DFT results

V2SiO4 in Fd-3m by the RPA on the spins' coupling (on r2SCAN+U's orbitals) → lead of parallel spins by the RPA -315 meV per magnetic atom